Calculated properties

rock-salt titanium mononitride in Fm3̄m, (100) surface | r²SCAN+rVV10 | WF 2.8 eV; vs expt.: TiN (Fm-3m): work function = 4.7 eV
LaGa2Al2 in I4/mmm, (110) surface | r2SCAN | WF 3.8 eV
Zr6C3O2 in C2/m, (131) surface | r2SCAN | WF 2.9 eV
scandium nitride (Sc₂N) in R3̄m, (101̄4) surface | PBEsol | WF 2.8 eV
Ta2Cr in I4/mmm, (001) surface | r²SCAN+rVV10 | WF 4.3 eV
copper silicide (Cu₅Si₂) in Cmcm, (151) surface | r²SCAN+rVV10 | WF 4.8 eV
PaRhAl5 in P4/mmm, (112) surface | r2SCAN | WF 4.1 eV
Sc5MoN6 in C2/m, (10-1) surface | r2SCAN | WF 2.7 eV
Mg-Fe-Co compound MgFeCo in Imma, (013) surface | r2SCAN | WF 3.9 eV
La-Ni-In compound LaNiIn₄ in Cmcm, (010) surface, treated as non-magnetic | r2SCAN | WF 4.0 eV
Ti₄GeN₃ in P6₃/mmc, (101̄2) surface | r2SCAN | WF 3.3 eV
Th-Pd-Ag compound ThPd₅Ag₂ in I4/mmm, (114) surface | r²SCAN+rVV10 | WF 4.2 eV
YOsB2 in Pnma, (100) surface | r2SCAN | WF 2.8 eV
Y-Mg-Ga compound Y₂MgGa₂ in P4/mbm, (301) surface | r2SCAN | WF 3.6 eV
scandium titanium nitride (Sc₂TiN₃) in C2/m, (101̄) surface | r2SCAN | WF 2.4 eV
Ba-Ag-In-Sn compound Ba₂Ag₃InSn₄ in P4̄m2, (112) surface | r2SCAN | WF 3.7 eV
C40 tantalum disilicide in P6₄22, (112̄2) surface | r²SCAN+rVV10 | WF 4.6 eV; vs expt.: TaSi2 (P6222): work function = 4.71 eV (298 K)
Ca-Rh-Al compound CaRhAl in Pbcm, (100) surface | r2SCAN | WF 2.5 eV
sodium barium ruthenium oxide (NaBa₃Ru₂O₉) in P6₃/mmc, (0001) surface | r2SCAN | WF 3.2 eV
yttrium aluminum carbide (YAlC) in Cmcm, (130) surface | r²SCAN+rVV10 | WF 3.0 eV
nickel vanadium telluride (NiVTe₂) in P3̄m1, (0001) surface | r²SCAN+rVV10 | WF 4.9 eV
Sc2Co in I4/mcm, (321) surface | r2SCAN | WF 3.0 eV
titanium niobium oxide (Ti₂NbO₆) in P3̄1m, (101̄1) surface | r2SCAN | WF 4.2 eV
holmium ruthenium silicide (HoRuSi₂) in P2₁/m, (010) surface | r2SCAN | WF 4.2 eV
Ca-Cu-Al compound CaCu₂Al₃ in P6/mmm, (202̄1) surface | r2SCAN | WF 3.9 eV
hafnium aluminum nitride (Hf₅Al₃N) in P6₃/mcm, (112̄0) surface | r2SCAN | WF 4.5 eV
Ni-Nb-Ga compound Ni₂NbGa in P6₃/mmc, (101̄3) surface | r2SCAN | WF 4.3 eV
scandium iridium boride (Sc₂Ir₆B) in Fm3̄m, (111) surface | r2SCAN | WF 5.2 eV
Pd-In compound PdIn₄ in P4/nbm, (112) surface | r²SCAN+rVV10 | WF 4.0 eV
Hf₆ON in R3̄, (011̄2) surface | r2SCAN | WF 3.8 eV
ordered Ti₂Ga₂.₅Al₀.₅ in P4/m, (100) surface | r2SCAN | WF 4.5 eV
iron cobalt germanide (Fe₃Co₄Ge₂) in P3̄m1, (101̄0) surface | r2SCAN | WF 4.5 eV